crystal & symmetry & functional & remark & formation energy [eV atom⁻¹] \\
\hline
Sc₂NiGa & P4/mmm, no. 123 & MACE-MPA-0 (machine-learned potential) & - & -0.6 \\
CsAcSeTe & R3m, no. 160 & PET-OMat-S (machine-learned potential) & - & -1.7 \\
ScTiN₂ & R3̄m, no. 166 & RPA@r2SCAN & - & -1.9 \\
Cd4GeS5 & I4/mmm & HSE06 & - & -0.5 \\
CaMgTe2 & R-3m & PBEsol & - & -1.2 \\
LuAu₄In & Cmmm, no. 65 & PET-OMat-S (machine-learned potential) & - & -0.6 \\
SrMgTl₂ & Fm3̄m, no. 225 & r2SCAN & - & -0.3 \\
Cs4AuBr3 & Cmmm & HSE06 & - & -1.5 \\
TaNbCN & R3m & r2SCAN & - & -1.0 \\
Lu2HfO5 & C2/c & r2SCAN & - & -3.8 \\
LuHAt₂ & P6₃/mmc, no. 194 & rVV10 & - & -1.0 \\
Ga₂AlAs₂Sb₅ & R3m, no. 160 & PBEsol & - & 0.1 \\
GdInAl3 & I4mm & r2SCAN & not the ground state & -0.2 \\
MgLa₂ZrO₆ & R3, no. 146 & mBEEF & - & -3.6 \\
ScTiNi₄Al₂ & P4/mmm, no. 123 & PBEsol & - & -0.6 \\
Pd9AgAu2 & P-3m1 & PBEsol & - & 0.0 \\